DFT results

Compound, Symmetry, System, Theory, Remark, Result
monoclinic ordered Ge0.5Si4.5C2, #8, +1.5% (100) biaxial strain, optB88-vdW, -, calculated E_g 0.00 eV
rhombohedral GaInAl2O6, #146, +2% (0001) biaxial strain, SCAN, -, electron effective mass m* 0.30 m_0
rhombohedral ordered RuGe0.25Si0.75, #146, -, GW (G₀W₀@PBE), "doubtful: the step to a band edge, which was taken from another method's bands, may not hold here", calculated E_g 0.35 eV
Rh2NiCu, Cm, -1.5% uniaxial strain along [100], r2SCAN, -, density of states within about 0.2 eV of the Fermi energy 1.302 states/eV per atom; average Fermi velocity 2.172 10⁵ m/s